[HSE] Cs4SrCaMg2Bi4 (I-42m, no. 121): calculated band gap = 1.11 eV
[r²SCAN] IrPt2, (10-10) surface slab, ≈12-Å-thick layer, film plane {211} in the underlying cubic frame: calculated band gap = 0.00 eV
[GGA-PBEsol] ordered Mg0.5Zn0.5O (P-4m2, no. 115): atomic volume = 11.8 Å3/atom
[HSE] Ge7C (Imm2, no. 44), C_Ge^× (site 2 of 7), periodic cell with 32 atoms: calculated E_gap (HOMO-LUMO) = 0.159 eV
[HSE] Hf2PtNiSi2 (11-20) (R3m, no. 160), 8.3 Å thick film: calculated minimum vertical band gap = 0.433 eV
[r²SCAN] RuRh8, (100) surface slab, roughly 8 Å in thickness, a {110} face of the cubic parent, outermost rhodium substituted with gold: work function = 5.17 eV
[HISS] CaPd2Sb (001) (Pnma, no. 62), 9.1 Å thick film: calculated band gap = 0.00 eV
[HSE] TiNi6Ge (P4/mmm, no. 123), v_Ge^×, 32-atom supercell, referenced to the pure elements (remark: doubtful: it includes the strain energy of another functional's geometry): E_form = 3.29 eV